Computed values

Calculations on the reaction Si-O + NH3 → Si-NH2 + H-O of one molecule with one Si-O bond in SiOₓ glass (x = 1.5, simulated as Si44O66) (site selected as typical, Si–O distance 1.61 Å, first shell of 4 O for the attacked Si and 2 Si for the leaving O, Si–O–Si = 165°) with transition-state theory on r²SCAN+rVV10 (remark: not checked against measurements; the glass is a bond-switching model; other bonds change too; no tunnelling or back reaction) yield a log10 of the rate per bond in s⁻¹ (in equilibrium with the gas at 1 bar, 400 °C) of -10.5 and a log10 of the rate per bond in s⁻¹ (in equilibrium with the gas at 1 bar, 900 °C) of -3.8.